Calculated properties

| formula | symmetry | functional | result |
|---|---|---|---|
| La2CoGaSn | P4/mmm | DFT (r2SCAN) | atomic volume 26 Å3/atom |
| Ba2Pd6GaB | #166 | DFT (r2SCAN) | Ba 5d projected DOS at the Fermi level (states/eV per Ba atom) 0.34; Pd 4d projected DOS at the Fermi level (states/eV per Pd atom) 0.19; Ga 4s projected DOS at the Fermi level (states/eV per Ga atom) 0.049; Ga 4p projected DOS at the Fermi level (states/eV per Ga atom) 0.50; B 2p projected DOS at the Fermi level (states/eV per B atom) 0.88 |
| ZrCo5Ga7 | #44 | DFT (r2SCAN) | ΔEf -0.3 eV atom⁻¹ |
| C16H15ClN2O6 | P-1 | r2SCAN+rVV10 | hole effective mass at 15 degrees from the direction perpendicular to the bc plane 3.3 m0; effective hole mass along a direction 12 degrees from the crystallographic b axis 8.6 m0 |
| Y3Rh2Sn4 | #12 | DFT (r2SCAN) | Sn 5p orbital occupancy per atom 2.8; occupied Sn 5p band centre relative to EF -2.82 eV |
| La8NiCu2 | #12 | DFT (r2SCAN) | Cu 3d orbital occupancy per atom 9.6; occupied Cu 3d band centre relative to EF -3.21 eV |
| C10H7BF2N2O2 | #2 | r2SCAN+rVV10 | Pugh's ratio B/G 2.66; longitudinal speed of sound 3.46 km/s; shear sound velocity 1.73 km/s; mean sound speed 1.94 km/s; Debye temperature TD 271 K; minimum lattice thermal conductivity 0.85 W/(m K) |
| Ba2Pd3InSb4 | P-4m2 | r2SCAN+rVV10 | imaginary dielectric function ε2 (interband only) at 3 eV 11; imaginary dielectric function ε2 (interband only) at 5 eV 7.4 |